DFT results

At the r²SCAN level, a (100) slab of C15 Laves phase BaRh2 shows a surface energy γ of 0.99 J/m2.
According to r²SCAN, the (001) surface of Ca2ScSbO6 (P21/c) has a surface energy γ of 1.39 J/m2.
At the r²SCAN+rVV10 level, a (010) slab of Cs2O4Te (Pnma, No. 62) shows a surface energy γ of 0.31 J/m2.
At the r²SCAN+rVV10 level, a (010) slab of Cu2Te2Y7 (Imm2, No. 44) shows a surface energy γ of 0.99 J/m2.
At the r²SCAN level, the (100) surface of CdCr2Te4 (Fd-3m) (remark: may be polar) shows a surface energy γ of 0.52 J/m2.
At the r²SCAN level, a (110) slab of BBaF5 (P21/m, No. 11) shows a surface energy γ of 0.35 J/m2.
According to r²SCAN, a (10-11) slab of Fe6Ge6Zr (P6/mmm, No. 191) has a surface energy γ of 1.45 J/m2.
According to r²SCAN, a (10-10) slab of GaNb2Ni3 (P63/mmc, No. 194) has a surface energy γ of 2.40 J/m2.
At the r²SCAN level, a (110) slab of AsNb (I41md, No. 109) shows a surface energy γ of 1.98 J/m2.
At the r²SCAN level, a (001) slab of Fe7Ni5 (P4/mmm, No. 123) shows a surface energy γ of 2.43 J/m2.
According to r²SCAN, a (10-10) slab of OZr3 (P6322, No. 182) has a surface energy γ of 1.89 J/m2.
According to r²SCAN, a (10-11) slab of CaCd2Sb2 (P-3m1, No. 164) has a surface energy γ of 0.36 J/m2.
At the r²SCAN+rVV10 level, a (331) slab of ordered CdSe0.25S0.75 (P-43m, No. 215) shows a surface energy γ of 0.68 J/m2.
According to r²SCAN, a (10-11) slab of SeY2 (R-3m, No. 166) has a surface energy γ of 0.83 J/m2.
According to r²SCAN, the (0001) surface of Mn6Fe7 (R-3m) has a surface energy γ of 2.11 J/m2.
According to r²SCAN+rVV10, a (010) slab of CaIrSn2 (Cmcm, No. 63) has a surface energy γ of 0.93 J/m2.
At the r²SCAN level, the (10-10) surface of 10H-SiC (P3m1) (remark: may be polar) shows a surface energy γ of 3.47 J/m2. As measured, SiC (phase not stated) has a mean surface energy of 2.8 J/m² (ceramic).
At the r²SCAN+D4 level, a (10-17) slab of SSb4Se2 (R-3m, No. 166) shows a surface energy γ of 0.43 J/m2.
At the r²SCAN+rVV10 level, a (111) slab of BLi2O3Rb (Pnma, No. 62) shows a surface energy γ of 0.67 J/m2.
At the r²SCAN level, a (111) slab of C2N3Ti8 (C2/m, No. 12) shows a surface energy γ of 2.26 J/m2.
According to r²SCAN+rVV10, a (100) slab of AsIn4Se3 (I4/mmm, No. 139) has a surface energy γ of 0.47 J/m2.
At the r²SCAN+rVV10 level, a (110) slab of defect chalcopyrite Ga2HgTe4 (remark: may be polar) shows a surface energy γ of 0.50 J/m2.
According to r²SCAN, a (121) slab of Ag2AlGaTe4 (I-4, No. 82) has a surface energy γ of 0.40 J/m2.
At the r²SCAN level, the (105) surface of Pb2OSe (P4/nmm) (remark: perhaps lowered by a distortion) shows a surface energy γ of 0.10 J/m2.